{"formula": "a single Mn adatom on Ta(110) under 1.5% of biaxial tension", "xc": "r²SCAN+rVV10", "adatom–Ta bond length (shortest) at the lowest-barrier diffusion transition state [Å]": 2.64, "hTS of the easiest hop (zero at the clean surface's outermost atom) [Å]": 2.12, "QTAIM (Bader) charge at the saddle point of the lowest-barrier hop [e]": 0.04, "abs(μ_spin) on the adatom (Hirshfeld, easiest-hop saddle) [μB]": 4.43}